Computed values

Pd2Ca3 (No. 148) was studied in r2SCAN meta-GGA, where its calculated electronic band gap equals 0.00 eV.
Within HSE06 hybrid DFT, Ba2NaIO6 (No. 225) is found to have a calculated electronic band gap of 4.39 eV.